Ga$_{2}$AlN$_{2}$P (P6$_{3}$mc, hexagonal), $\mathrm{Vac_{N}}$[0] (next to 1 Al and 3 Ga), simulation box of 36 atoms
functional: r²SCAN+D4
DOS near E$_{F}$ (about ±0.4 eV): 0.116 states/eV per atom

TiV6Mo5 (Cmmm)
functional: r²SCAN+SOC
DOS near E$_{F}$ (about ±0.4 eV): 1.070 states/eV per atom

Sc$_{2}$HfIr$_{9}$ (P4/mmm, tetragonal), $\mathrm{B_{i}}$[0], simulation box of 24 atoms
functional: TM
DOS near E$_{F}$ (about ±0.4 eV): 0.740 states/eV per atom

Ta$_{2}$NbW$_{2}$Mo (I4mm, tetragonal)
functional: GGA-PBEsol
DOS near E$_{F}$ (about ±0.4 eV): 0.726 states/eV per atom
E$_{mix}$ (ref. Ta$_{3}$W$_{2}$Mo and Nb$_{3}$W$_{2}$Mo, both P4/mmm): -0.651 meV atom⁻¹

ordered Zr$_{0.5}$Ti$_{1.5}$N (Amm2, orthorhombic), $\mathrm{Ti_{Zr}}$[0], simulation box of 24 atoms
functional: HSE12
DOS near E$_{F}$ (about ±0.4 eV): 0.336 states/eV per atom

TiS (P63/mmc), Br substituting for S, 1 in 18
functional: GGA-PBEsol
DOS near E$_{F}$ (about ±0.4 eV): 0.575 states/eV per atom

LaNbSi$_{3}$ (P6$_{3}$/mmc, hexagonal), $\mathrm{Nb_{i}}$[0], simulation box of 30 atoms
functional: DFT-LDA
DOS near E$_{F}$ (about ±0.4 eV): 0.440 states/eV per atom

ZrNi$_{2}$Si$_{2}$ (I4/mmm, tetragonal), $\mathrm{Y_{Zr}}$, 1 of 5 replaced
functional: HSE
DOS near E$_{F}$ (about ±0.4 eV): 0.379 states/eV per atom

Cr (Pm-3n, cubic), $\mathrm{Cu_{Cr}}$ (12-fold site), 1 of 32 replaced
functional: GGA-PBEsol
DOS near E$_{F}$ (about ±0.4 eV): 0.870 states/eV per atom

Sc$_{8}$As$_{3}$Se$_{4}$ (C2/m, monoclinic), $\mathrm{Ga_{As}}$ (site 2 of 2), 1 of 6 replaced
functional: mBEEF
DOS near E$_{F}$ (about ±0.4 eV): 0.452 states/eV per atom

CaC$_{6}$ (P6$_{3}$/mmc, hexagonal)
functional: r²SCAN
DOS near E$_{F}$ (about ±0.4 eV): 0.198 states/eV per atom

Ti$_{5}$NbC$_{3}$N$_{3}$ (P3m1, trigonal), $\mathrm{Vac_{Ti}}$[0] (site 4 of 5), simulation box of 48 atoms
functional: HISS
DOS near E$_{F}$ (about ±0.4 eV): 0.236 states/eV per atom

MoN (P6$_{3}$/mmc, hexagonal), $\mathrm{Hf_{Mo}}$ (site 1 of 2), 1 of 36 replaced
functional: r²SCAN
DOS near E$_{F}$ (about ±0.4 eV): 0.383 states/eV per atom

BaAg2VS4 (I222)
functional: r²SCAN
DOS near E$_{F}$ (about ±0.4 eV): 0.264 states/eV per atom
spin polarization around the Fermi energy: 90.35 %
maximum atom-resolved spin moment: 1.119 μB

TaSi$_{2}$C$_{3}$ (Cm, monoclinic), $\mathrm{Sc_{Ta}}$ (site 2 of 2), 1 of 6 replaced
functional: HSE
DOS near E$_{F}$ (about ±0.4 eV): 0.156 states/eV per atom

Hf$_{2}$Nb$_{4}$CN$_{5}$ (P3m1, trigonal)
functional: r²SCAN
DOS near E$_{F}$ (about ±0.4 eV): 0.299 states/eV per atom